Simulation summary

AcCd2BiO6 (R3), R3 order with 40% unlike pairs; r2SCAN; E_rel (reference: R3 ordering, 71% unlike pairs) 32.31 meV/atom
SrLa2SnO6 (R3, #146), R3 configuration, 62% heteroatomic pairs; AM05 (remark: doubtful: it includes the strain energy of another functional's geometry); E_rel (reference: R3 ordering, 71% unlike pairs) -6.064 meV/atom